revPBE run on rock-salt TiN [Fm-3m], +3% uniaxial strain along [001], other dimensions held finished: density of states within about 0.2 eV of the Fermi energy = 0.424 states/eV per atom, average band velocity magnitude at EF = 6.998 10⁵ m/s
PBE run on Y2AgO4 [I4/mmm] (remark: doubtful) finished: density of states within about 0.2 eV of the Fermi energy = 0.074 states/eV per atom
r²SCAN+rVV10 run on Fe3NiB4 [Cm] finished: density of states within about 0.2 eV of the Fermi energy = 0.511 states/eV per atom, spin polarization around the Fermi energy = -40.22 %, maximum spin magnetic moment on a single atom = 1.741 μ_B
PBEsol run on delta-TiCu finished: density of states within about 0.2 eV of the Fermi energy = 1.233 states/eV per atom, average band velocity magnitude at EF = 3.848 10⁵ m/s
PBE run on CoCu2Ni [Cm] finished: density of states within about 0.2 eV of the Fermi energy = 0.913 states/eV per atom, average band velocity magnitude at EF = 2.643 10⁵ m/s, spin polarization around the Fermi energy = -61.81 %, maximum spin magnetic moment on a single atom = 1.596 μ_B
LDA run on vanadium(III) oxychloride, 2D sheet, biaxial strain ε∥ = -2.4% finished: density of states within about 0.2 eV of the Fermi energy = 1.052 states/eV per atom, spin polarization around the Fermi energy = 99.97 %, maximum spin magnetic moment on a single atom = 1.453 μ_B
PBE run on rock-salt chromium nitride [Fm-3m] (remark: not the ground state; doubtful) finished: density of states within about 0.2 eV of the Fermi energy = 1.161 states/eV per atom
PBE run on Mn2CO [P-6m2] (remark: doubtful) finished: density of states within about 0.2 eV of the Fermi energy = 0.242 states/eV per atom, spin polarization around the Fermi energy = -53.04 %